DFT results

1. α-cristobalite SiO2(101) with 4.9 single silanols per nm², surface O atom (bonded to H and Si, and to Ru of the adsorbate; 0.3 Å below the adsorbate-free surface's top heavy atom) beside the adsorbed product of the step O-Ru(C5H5)* + H2 → O-RuH* + CpH (earlier: RuCp2 binds at O-H and loses Cp as CpH), coverage 0.61 per nm²: HSE06 ΔSCF on r2SCAN+rVV10 geometries (remark: its lab check passed, but had no case like this; the product may have lower forms) O 1s BE (vs. E_vac of the adsorbate-free surface, one-point calibration to experiment) 539.48 eV, O 1s BE shift from the substrate signal 1.53 eV
2. transition state of the gas-phase abstraction Ir(EtCp)(cod) + OH → Ir(cyclo[C(CHCH3)CHCHCHCH])(cod) + H2O, doublet path; cod: 1,5-cyclooctadiene: ωB97X-D3(BJ) d(C–H) of the breaking bond 1.18 Å, order of the breaking carbon-hydrogen bond from Mayer analysis 0.72, forming O–H bond length 1.40 Å, forming-bond O-H Mayer BO 0.31
3. Mo2C (No. 60), solute Co atoms, rich limits set by the pure elements or spontaneous vacancies, ignoring other compounds: optB86b-vdW on r2SCAN geometries (remark: the same calculation in r2SCAN missed its lab check; this route is in doubt) activation energy for Mo-vacancy-mediated diffusion at equilibrium under Mo-rich conditions, referenced to the most stable site 4.91 eV, activation energy for Mo-vacancy-mediated diffusion at equilibrium under C-rich conditions, referenced to the most stable site 4.63 eV
4. aqueous equilibrium [Ta(O2)(OH)4(H2O)]⁻ + H2O2 ⇌ [Ta(O2)2(OH)2(H2O)]⁻ + 2 H2O, ligand, in any protonation state: peroxide: LC-ωPBE-D3(BJ)/SMD//B3LYP-D4 with no outer waters (remark: not checked against measurements, and ωB97M-V/SMD's mean absolute error on binding constants is 8.1 log units) log10(Keq) at T = 25 °C 5.9
5. HfO2 (Pca21), vacancy of O next to interstitial H, charge +1, at a 3-fold site of O, C1 symmetry, local vibrational mode: the 3rd highest of 3: HSE06 at r2SCAN's lattice (remark: the H fills the vacancy; may lie within the host's longitudinal optical band) harmonic frequency 809 cm⁻¹
6. elementary step PF2O* + * → PFO* + F* on Ru(0001): rev-vdW-DF2 (remark: not checked against measurements) energy of reaction with all species adsorbed separately 0.16 eV
7. (301)[010] symmetric tilt grain boundary in C11b MoSi2: DFT-r2SCAN (remark: not checked against measurements) grain boundary energy 1.783 J/m^2, interfacial excess volume per unit area 0.34 Å
8. OH/H-terminated Si(100)-(2×1) (one of each per dimer, all OH on the same side of the dimer row), surface O atom (bonded to H and Si, and to Hf of the adsorbate; donating an H bond to O; level with the adsorbate-free surface's top heavy atom) beside intact adsorbed HfI4, coverage 0.85 per nm²: r2SCAN ΔSCF on r2SCAN+rVV10 geometries (remark: its lab check passed, but had no case like this) O 1s BE (vs. E_vac of the adsorbate-free surface, one-point calibration to experiment) 537.41 eV
9. gas-phase reaction NHBr2 → NHBr + Br: a collision-limit estimate on PBE0-D3(BJ) (remark: not checked against measurements) upper bound on log10(k∞/s⁻¹) at 200 °C -0.8, upper bound on log10(k∞/s⁻¹) at 300 °C 2.2, upper bound on log10(k∞/s⁻¹) at 400 °C 4.3
10. gas-phase dissociation HfCl3(OPh) → HfCl2(OPh) + Cl: B2GP-PLYP-D3(BJ)//ωB97X-D3(BJ) (remark: not checked against measurements) D_0 5.32 eV
11. (2×2) phase of fcc-site O on Ir(111) at 1/4 ML coverage, surface Ir atom (bonded to 9 Ir, and to N of the adsorbate; 1.1 Å below the adsorbate-free surface's top heavy atom) beside reacted SiH(NMe2)3 (rearranged), coverage 0.98 per nm²: PBEsol ΔSCF on r2SCAN+rVV10 geometries (remark: its lab check passed, but had no case like this; other products may be lower) Ir 4f7/2 core-level binding energy relative to EF (calibrated against one experimental peak) 60.65 eV, Ir 4f7/2 BE shift from the substrate signal -0.16 eV
12. free-standing 2H-phase MoS2 monolayer with one S atom replaced by NH2: dielectric-dependent range-separated hybrid r2SCAN favored charge state with the Fermi energy at the gap centre 0.00 e, most positive stable charge state 1 e, minimum stable charge state -1 e